Simulation summary

Q: What does HSE06 hybrid DFT give for the (001) surface of HfZrSn (space group P4/nmm) (7.9 Å film) (remark: doubtful: it includes the strain energy of another functional's geometry)?
A: The surface energy is 1.14 J/m2.

Task: estimate the PET-OMat-S (machine-learned potential) result for Zr5TiBSb2 (space group Amm2).
Answer: volume 20.1 Å³/atom

Q: What does r2SCAN meta-GGA give for a neutral In vacancy in Ti2InGa (space group P4/mmm) (32-atom cell)?
A: The density of states within about 0.4 eV of the Fermi level is 0.762 states/eV per atom.

Q: What does HSE06 hybrid DFT give for the (11-20) surface of LaAuGe (space group P-6m2) (6.6 Å film)?
A: The density of states within about 0.2 eV of the Fermi level is 0.398 states/eV per atom.

Task: estimate the HSE03+SOC result for a (001)-oriented slab of zirconium tantalum silicide (ZrTaSi) (about 7 Å thick (on the ordered crystal's own axes)).
Answer: calculated band gap 0.00 eV

Task: estimate the r²SCAN+D3(BJ) result for Se7TaTeZr3 (space group Cm).
Answer: lattice constant a 14.23 Å, lattice constant b 3.719 Å, lattice constant c 12.92 Å, density 6.200 g/cm³, mean distance to the nearest neighbour 2.655 Å and β of the conventional cell 117.3 °

Task: estimate the DFT-LDA result for a (100)-oriented tetragonal double perovskite O6Sr2WZn surface (8.3 Å film) (remark: doubtful: it includes the strain energy of another functional's geometry).
Answer: surface energy 1.59 J/m2

Q: What does HSE06 hybrid DFT give for the (100) surface plane of rubidium gallium iodide (Rb4GaI5) (space group I4) (16.9 Å film)?
A: The ionization potential is 5.45 eV.